Compound, Space group, System, Method, Remark, Result
2H-AlN, -, "B_Al-H_i complex, charge +1, atom: N with 1 H at 1.01 Å and 3 Al at 1.88 to 1.90 Å, 1.0 Å from the defect", r2SCAN ΔSCF, such values missed their lab check, N 1s binding energy shift with respect to the pristine bulk 1.30 eV; initial-state contribution to the N 1s core-level shift relative to the perfect crystal 0.95 eV; screening contribution to the N 1s binding-energy shift with respect to the pristine crystal 0.35 eV
amidinate ligand loss from Al(N(CH3)2)2(Me-amd)* to give Al(N(CH3)2)2* and Me-amd* on Al/Sc-terminated Al3Sc(111), -, "Me-amd: N,N'-dimethylacetamidinate", r2SCAN+rVV10//rev-vdW-DF2, this method puts whole depositions too far uphill, "surface reaction energy ΔE, each adsorbate in its own cell -0.30 eV"
gas-phase reaction SiCl2F2 → SiClF2 + Cl, -, -, a collision-limit estimate on CCSD(T)//PBE0-D3(BJ) with Lindemann falloff, not checked against measurements, log10 of the upper limit to the rate constant in s⁻¹ at 300 °C in 100 Pa of N2 -26.9
CaSi, #63, Ca_i, PBEsol, the same calculation in r2SCAN missed its lab check on diffusion in compounds; a lower path may exist, "activation energy for migration along [010] 1.49 eV; b-axis diffusion activation energy, E_f + Em, stoichiometric crystal at 300 °C 4.98 eV"
gas-phase reaction Te(tBu)2 + NH3 → Te(tBu)(NH2) + isobutane, -, -, transition-state theory on r2SCAN-D4//PBE0-D3(BJ), not checked against measurements; the barrier from the reactants' complex may be much higher, decadic logarithm of the rate per molecule (s⁻¹) at T = 200 °C with 100 Pa of the co-reactant -21.0; decadic logarithm of the rate per molecule (s⁻¹) at T = 300 °C with 100 Pa of the co-reactant -16.9; decadic logarithm of the rate per molecule (s⁻¹) at T = 400 °C with 100 Pa of the co-reactant -14.0
non-crystalline In-Ga oxide of metal composition In:Ga = 3:1, -, "In atom (bonded to 5 O at 2.07 to 2.32 Å) (the lower in coupling of 2 such), pristine structure from quench run 4", r2SCAN with semicore states, "such values missed their lab check, which had only other elements; a learned potential made the glass", ¹¹⁵In nuclear quadrupole coupling constant (C_Q) -216 MHz
quartz (SiO2), #154, "As_Si-B_Si complex, charge +1, spin 1/2, about C1 symmetry, nucleus: Si with 4 O at 1.60 to 1.65 Å, 3.32 Å from the atom with the most spin", PBEsol on HSE06 geometries, "HSE06, which gave the structure, may spread the hole too far; the isotropic part lacks core polarization", ²⁹Si a_iso 11.1 MHz; ²⁹Si dipolar hyperfine coupling T (A∥ = a_iso + 2T) -0.64 MHz
rhombohedral BaTiO3, R3m, As on O's site, r2SCAN with HSE06 band edges, a further charge may be stable; this method missed its lab check, max. stable charge state q 5 e; lowest stable defect charge state -1 e
amorphous InGaZnO4 with 6.9 OH per nm², -, "surface In atom (bonded to 5 O, and to Cl of the adsorbate; 1.2 Å below the adsorbate-free surface's top heavy atom) beside reacted TaCl5 (split into Cl4Ta (on In and O) and Cl (on Ga)), coverage 0.86 per nm²", r2SCAN on r2SCAN+rVV10 geometries, "one small patch, and a learned potential made the glass; the surface is metastable, as it has a lower form; other products may be lower", "Bader charge on In in the ground state 1.95 e; final-state partial charge on In from Bader analysis, including the charge of the core hole 2.38 e"
Ni at the coincidence interface of Cu(111) with Si-terminated 3C-SiC(111), -, "one solute atom per 0.72 nm², matched at 13:9 surface cells, rotated by 13.9°, SiC strained by -1.4% and -1.4%", r2SCAN, "this method missed its lab check; an idealized interface, with no sites tried inside the SiC; the conductor would break within itself first; includes a transfer of charge that parted faces wouldn't have", "Rice-Wang change in cleavage work per impurity atom (negative when embrittling), impurity left on the SiC side of the cleaved interface 0.39 eV; segregation-induced change in W_sep per unit area (solute staying on the SiC fracture surface) 0.09 J m⁻²"
"(0001) surface of fluorinated α-Al2O3, 10.2 F atoms/nm²", -, "reaction Al(acac)2* + F* + Hacac(g) → Al(acac)3* + HF(g) at a top Al atom (originally bonded to 3 F and 3 O), rebuilt surface geometry, in-plane cell area 1.37 nm²", HSE06-D3(BJ)//r2SCAN+rVV10, "not checked against measurements; a state may be metastable; crowded by its periodic images; the starting site has a lower form; the surface has many rebuilt forms, and lower ones may exist", reaction energy of ligand uptake 0.16 eV
"Hf(OtBu)4 adsorbed on hydroxylated anatase TiO2(001), with 4.7 terminal OH per nm²", -, "not dissociated, surface concentration 0.39E14 cm-2", r2SCAN+rVV10, "the real surface's reconstruction is left out; at best metastable, as a reacted form is lower in r2SCAN+rVV10", "E_def,surf 0.22 eV; E_def(adsorbate) 0.24 eV; interaction energy of the deformed adsorbate and surface -1.90 eV; non-local van der Waals contribution to the adsorption energy -0.81 eV"